HfO2 (space group P42/nmc) (gap: HSE06, wavelength: 589, thickness: 500) was studied in an independent-particle absorption spectrum (r2SCAN, shifted to HSE06's gap), where its calculated absorption onset relative to the band gap equals 0.09 eV, its polarization anisotropy of the absorption onset equals 0.40 eV, its α(589 nm) equals 0.00 per μm, its theoretical maximum solar cell efficiency for a film 500 nm thick equals 0.0 %, its refractive index at a wavelength of 589 nm equals 2.14 and its birefringence at 589 nm equals 0.094. In the lab, HfO2 (phase not stated) shows a refractive index of 1.95 (infrared).
Within an independent-particle absorption spectrum (r2SCAN+U, shifted to HSE06's gap), BiMnO3 (space group C2/c) (gap: HSE06, wavelength: 589, thickness: 500) is found to have a calculated absorption onset relative to the band gap of 0.08 eV, a refractive index at a wavelength of 589 nm of 2.98 and a birefringence at 589 nm of 0.289.
cubic Cu$_{6}$TaVS$_{8}$ (space group F-43m) (gap: HSE06, wavelength: 589, thickness: 500) was studied in an independent-particle absorption spectrum (r2SCAN, shifted to HSE06's gap), where its calculated absorption onset relative to the band gap equals 0.29 eV, its polarization anisotropy of the absorption onset equals 0.00 eV, its α(589 nm) equals 0.00 per μm, its theoretical maximum solar cell efficiency for a film 500 nm thick equals 10.7 %, its refractive index at a wavelength of 589 nm equals 2.82 and its birefringence at 589 nm equals 0.000.
tetragonal AgBi$_{2}$O$_{2}$I$_{3}$ (space group P4/nmm) (gap: HSE06, wavelength: 589, thickness: 500) was studied in an independent-particle absorption spectrum (r2SCAN+rVV10, shifted to HSE06's gap), where its calculated absorption onset relative to the band gap equals 1.26 eV, its refractive index at a wavelength of 589 nm equals 2.80 and its birefringence at 589 nm equals 0.175.
Within an independent-particle absorption spectrum (r2SCAN+rVV10, shifted to G0W0's gap), trigonal NaMg$_{2}$PBr$_{2}$ (space group P-3m1) (gap: G0W0, wavelength: 589, thickness: 500) is found to have a calculated absorption onset relative to the band gap of 0.11 eV, a refractive index at a wavelength of 589 nm of 2.04 and a birefringence at 589 nm of 0.112.
Within an independent-particle absorption spectrum (r2SCAN, shifted to HSE06's gap), trigonal SrEu$_{2}$Cl$_{6}$ (space group P-3m1) (gap: HSE06, wavelength: 589, thickness: 500) is found to have a calculated absorption onset relative to the band gap of 0.10 eV, a polarization anisotropy of the absorption onset of 0.03 eV, an α(589 nm) of 0.00 per μm, a theoretical maximum solar cell efficiency for a film 500 nm thick of 0.1 %, a refractive index at a wavelength of 589 nm of 1.73 and a birefringence at 589 nm of 0.002.
Within an independent-particle absorption spectrum (r2SCAN+rVV10, shifted to G0W0's gap), spinel MgIn$_{2}$Se$_{4}$ (gap: G0W0, wavelength: 480, thickness: 500) is found to have a calculated absorption onset relative to the band gap of 0.42 eV, a refractive index at a wavelength of 480 nm of 3.00 and a birefringence at 480 nm of 0.000.
monoclinic SrTiF$_{5}$ (space group C2/c) (gap: HSE06, wavelength: 589, thickness: 500) was studied in an independent-particle absorption spectrum (r2SCAN, shifted to HSE06's gap), where its calculated absorption onset relative to the band gap equals 1.72 eV, its α(589 nm) equals 0.00 per μm, its theoretical maximum solar cell efficiency for a film 500 nm thick equals 0.0 %, its refractive index at a wavelength of 589 nm equals 1.44, its birefringence at 589 nm equals 0.038 and its reciprocal dispersive power equals 80.2.
orthorhombic As$_{2}$O$_{3}$ (space group Fdd2) (gap: HSE06, wavelength: 589, thickness: 500) was studied in an independent-particle absorption spectrum (r2SCAN+rVV10, shifted to HSE06's gap), where its calculated absorption onset relative to the band gap equals 0.30 eV, its polarization anisotropy of the absorption onset equals 0.16 eV, its α(589 nm) equals 0.00 per μm, its theoretical maximum solar cell efficiency for a film 500 nm thick equals 0.0 %, its refractive index at a wavelength of 589 nm equals 1.87 and its birefringence at 589 nm equals 0.113. As measured, As2O3 (claudetite, P21/c) has a size of the birefringence of 0.14 (greatest minus least index). As measured, As2O3 (phase not stated) has a refractive index of 1.755 (at 589 nm, cation coordination 3, mean if anisotropic).
monoclinic Bi$_{2}$O$_{2}$(SeO$_{3}$) (space group Cc) (gap: HSE06, wavelength: 589, thickness: 500) was studied in an independent-particle absorption spectrum (r2SCAN+rVV10, shifted to HSE06's gap), where its calculated absorption onset relative to the band gap equals 0.13 eV, its polarization anisotropy of the absorption onset equals 0.09 eV, its α(589 nm) equals 0.00 per μm, its theoretical maximum solar cell efficiency for a film 500 nm thick equals 0.0 %, its refractive index at a wavelength of 589 nm equals 2.40 and its birefringence at 589 nm equals 0.044.
trigonal Si$_{6}$C$_{8}$N$_{3}$F$_{15}$ (space group P3) (gap: own, wavelength: 589, thickness: 500) was studied in r2SCAN+rVV10, where its calculated absorption onset relative to the band gap equals 0.00 eV, its calculated Kane energy at the minimum direct band gap equals 2.49 eV, its refractive index at a wavelength of 589 nm equals 1.64 and its birefringence at 589 nm equals 0.234.
monoclinic CsPH$_{2}$ (space group P2$_{1}$/m) (gap: G0W0, wavelength: 589, thickness: 500) was studied in an independent-particle absorption spectrum (r2SCAN, shifted to G0W0's gap), where its calculated absorption onset relative to the band gap equals 0.05 eV, its polarization anisotropy of the absorption onset equals 0.30 eV, its α(589 nm) equals 0.00 per μm, its theoretical maximum solar cell efficiency for a film 500 nm thick equals 0.0 %, its refractive index at a wavelength of 589 nm equals 1.70 and its birefringence at 589 nm equals 0.084.
triclinic MoSCl (space group P-1) (gap: HSE06, wavelength: 589, thickness: 500) was studied in an independent-particle absorption spectrum (r2SCAN, shifted to HSE06's gap), where its calculated absorption onset relative to the band gap equals 0.41 eV, its polarization anisotropy of the absorption onset equals 0.49 eV, its α(589 nm) equals 11.15 per μm, its theoretical maximum solar cell efficiency for a film 500 nm thick equals 20.2 %, its refractive index at a wavelength of 589 nm equals 3.67 and its birefringence at 589 nm equals 1.670.
monoclinic Li$_{2}$CrVO$_{4}$ (space group C2/m) (gap: own, wavelength: 589, thickness: 500) was studied in r2SCAN+U, where its calculated absorption onset relative to the band gap equals 0.35 eV, its α(589 nm) equals 1.15 per μm, its theoretical maximum solar cell efficiency for a film 500 nm thick equals 14.7 %, its refractive index at a wavelength of 589 nm equals 2.04 and its birefringence at 589 nm equals 0.650.
monoclinic ZrSe$_{2}$S (space group P2$_{1}$/m) (gap: HSE06, wavelength: 589, thickness: 500) was studied in an independent-particle absorption spectrum (r2SCAN+rVV10, shifted to HSE06's gap), where its calculated absorption onset relative to the band gap equals 0.38 eV, its polarization anisotropy of the absorption onset equals 0.39 eV, its α(589 nm) equals 5.02 per μm and its theoretical maximum solar cell efficiency for a film 500 nm thick equals 21.2 %.
hexagonal RbCd(CO$_{3}$)F (space group P-6c2) (gap: HSE06, wavelength: 589, thickness: 500) was studied in an independent-particle absorption spectrum (r2SCAN, shifted to HSE06's gap), where its calculated absorption onset relative to the band gap equals 0.79 eV, its polarization anisotropy of the absorption onset equals 0.07 eV, its α(589 nm) equals 0.00 per μm, its theoretical maximum solar cell efficiency for a film 500 nm thick equals 0.0 %, its refractive index at a wavelength of 589 nm equals 1.61 and its birefringence at 589 nm equals 0.116.
monoclinic ordered CsIn$_{0.5}$Ga$_{0.5}$H$_{2}$ (space group P2$_{1}$/m) (gap: HSE06, wavelength: 589, thickness: 500) was studied in an independent-particle absorption spectrum (r2SCAN, shifted to HSE06's gap), where its calculated absorption onset relative to the band gap equals 0.05 eV, its polarization anisotropy of the absorption onset equals 2.28 eV, its α(589 nm) equals 20.08 per μm, its theoretical maximum solar cell efficiency for a film 500 nm thick equals 29.9 %, its refractive index at a wavelength of 589 nm equals 2.21 and its birefringence at 589 nm equals 0.778.
tetragonal BaAl$_{2}$Se$_{4}$ (space group I422) (gap: HSE06, wavelength: 589, thickness: 500) was studied in an independent-particle absorption spectrum (r2SCAN+rVV10, shifted to HSE06's gap), where its calculated absorption onset relative to the band gap equals 0.12 eV, its polarization anisotropy of the absorption onset equals 0.08 eV, its α(589 nm) equals 0.00 per μm, its theoretical maximum solar cell efficiency for a film 500 nm thick equals 0.0 %, its refractive index at a wavelength of 589 nm equals 2.31 and its birefringence at 589 nm equals 0.082.
tetragonal ordered RbNa$_{0.5}$Li$_{0.5}$Te (space group P-4m2) (gap: HSE06, wavelength: 589, thickness: 500) was studied in an independent-particle absorption spectrum (r2SCAN+rVV10, shifted to HSE06's gap), where its calculated absorption onset relative to the band gap equals 0.07 eV, its polarization anisotropy of the absorption onset equals 0.19 eV, its α(589 nm) equals 0.00 per μm, its theoretical maximum solar cell efficiency for a film 500 nm thick equals 3.7 %, its refractive index at a wavelength of 589 nm equals 2.18 and its birefringence at 589 nm equals 0.015.
Within an independent-particle absorption spectrum (r2SCAN, shifted to G0W0's gap), orthorhombic ordered KMg$_{0.5}$Cd$_{0.5}$Br$_{3}$ (space group Pmn2$_{1}$) (gap: G0W0, wavelength: 589, thickness: 500) is found to have a calculated absorption onset relative to the band gap of 0.07 eV, a refractive index at a wavelength of 589 nm of 1.76 and a birefringence at 589 nm of 0.005.
cubic ordered Cu$_{3}$Ta$_{0.5}$Nb$_{0.5}$S$_{4}$ (space group F-43m) (gap: HSE06, wavelength: 589, thickness: 500) was studied in an independent-particle absorption spectrum (r2SCAN, shifted to HSE06's gap), where its calculated absorption onset relative to the band gap equals 0.39 eV, its polarization anisotropy of the absorption onset equals 0.00 eV, its α(589 nm) equals 0.00 per μm, its theoretical maximum solar cell efficiency for a film 500 nm thick equals 2.8 %, its refractive index at a wavelength of 589 nm equals 2.70 and its birefringence at 589 nm equals 0.000.
chalcopyrite CdSiAs2 (space group I-42d) (gap: HSE06, wavelength: 589, thickness: 500) was studied in an independent-particle absorption spectrum (r2SCAN+rVV10, shifted to HSE06's gap), where its calculated absorption onset relative to the band gap equals 0.26 eV, its polarization anisotropy of the absorption onset equals 0.29 eV, its α(589 nm) equals 2.99 per μm, its theoretical maximum solar cell efficiency for a film 500 nm thick equals 24.8 %, its refractive index at a wavelength of 589 nm equals 3.89 and its birefringence at 589 nm equals 0.021.
Within an independent-particle absorption spectrum (r2SCAN+rVV10, shifted to HSE06's gap), monoclinic K$_{2}$AgAuCl$_{6}$ (space group C2/m) (gap: HSE06, wavelength: 589, thickness: 500) is found to have a calculated absorption onset relative to the band gap of 0.10 eV, a polarization anisotropy of the absorption onset of 0.57 eV, an α(589 nm) of 36.90 per μm, a theoretical maximum solar cell efficiency for a film 500 nm thick of 28.9 % and a birefringence at 589 nm of 1.056.
Cs2BaBr4 (space group I-42d) (gap: HSE06, wavelength: 589, thickness: 500) was studied in an independent-particle absorption spectrum (r2SCAN+rVV10, shifted to HSE06's gap), where its calculated absorption onset relative to the band gap equals 0.12 eV, its polarization anisotropy of the absorption onset equals 0.30 eV, its α(589 nm) equals 0.00 per μm, its theoretical maximum solar cell efficiency for a film 500 nm thick equals 0.0 %, its refractive index at a wavelength of 589 nm equals 1.80 and its birefringence at 589 nm equals 0.012.